DFT results

W<sub>2</sub>Mn<sub>3</sub>Au [No. 194] | DFT (r2SCAN) | magnetic moment 0.4 Bohr magnetons per atom
minium (Pb<sub>3</sub>O<sub>4</sub>) | GW (G0W0@r2SCAN) | calculated energy gap 2.2 eV; vs measured: band gap 2.25 eV (red lead)
CO2 [Pa-3], +3% uniaxial strain along [110] | DFT (LDA) | calculated E<sub>g</sub> (direct) 7.472 eV
Pb<sub>3</sub>Hg<sub>3</sub>S<sub>2</sub>Se<sub>4</sub> [No. 8] | SevenNet-l3i5 (machine-learned potential) (remark: without LO-TO splitting) | highest optical phonon frequency at Γ 225 cm-1
Ti2Cr2CN3 [Cmm2], +1.5% uniaxial strain along [001] | DFT (PBEsol) | average volume per atom 9 Å³ per atom
ZrPt<sub>6</sub>Cu [No. 123], pressure: 16 GPa | DFT (r2SCAN) | unit-cell parameter a 3.886 angstrom | lattice constant c 7.691 angstrom | ρ<sub>calc</sub> 18.94 g cm⁻³ | average nearest-neighbor distance ⟨d<sub>NN</sub>⟩ 2.706 angstrom | minimum first-shell distance around Cu 2.692 angstrom | distance from copper to the furthest atom in its first coordination sphere 2.748 angstrom
RbCo3O6 [C2/m], +2% biaxial strain in the (010) plane, other dimensions held | BEEF-vdW | N(E) within ~0.2 eV of E<sub>F</sub> 0.658 states/eV per atom | spin polarisation near the Fermi level -91.16 % | max. atomic spin moment m<sub>s</sub> 0.536 μ_B
GaAl<sub>2</sub>N<sub>2</sub>As [No. 156], +1.5% equibiaxial strain in (10-10) | DFT (r2SCAN) | lattice constant c 17.20 angstrom | ρ<sub>calc</sub> 4.426 g cm⁻³ | average nearest-neighbor distance ⟨d<sub>NN</sub>⟩ 2.018 angstrom | minimum first-shell distance around N 1.911 angstrom | distance from nitrogen to the furthest atom in its first coordination sphere 2.016 angstrom | strain component in the direction normal to (10-10) -1.074 %
Ti<sub>2</sub>Co<sub>4</sub>AlIr [No. 123] | DFT (PBEsol) | heat of formation -0.5 eV per atom
TiHfZrTaSe<sub>8</sub> [No. 8], pressure: 2 GPa | rev-vdW-DF2 | N(E) within ~0.4 eV of E<sub>F</sub> 0.362 states/eV per atom
KMn<sub>2</sub>Cl<sub>7</sub> [No. 65] | DFT (PBEsol) (remark: not the ground state) | average volume per atom 26 Å³ per atom
C4H12Br4FeAs [F-43m], at 3 GPa | G0W0+BSE | exciton binding energy (lowest direct state) 1.750 eV | energy of the first bright exciton 3.535 eV | refractive index at λ = 589 nm from the Bethe–Salpeter equation 1.809
YRuH<sub>6</sub> [No. 12] | DFT (PBEsol) | N(E) within ~0.2 eV of E<sub>F</sub> 0.263 states/eV per atom
TiSn<sub>3</sub>S<sub>6</sub>Se<sub>2</sub> [No. 5], -1.6% equibiaxial strain in (100) | DFT (r2SCAN) | distance from sulfur to the furthest atom in its first coordination sphere 2.639 angstrom | strain component in the direction normal to (100) 1.489 %
Sn2GePb5 [Imm2] | DFT (r2SCAN) | ρ<sub>calc</sub> 7.391 g cm⁻³ | average nearest-neighbor distance ⟨d<sub>NN</sub>⟩ 2.855 angstrom | unit-cell parameter a 9.449 angstrom | b-axis lattice constant 9.487 angstrom | lattice constant c 13.49 angstrom | average of the 4 shortest interatomic distances from the Pb site 2.922 angstrom
A15 Nb<sub>3</sub>In, +2% equibiaxial strain in (001), other strain components zero | SCAN | N(E) within ~0.2 eV of E<sub>F</sub> 1.497 states/eV per atom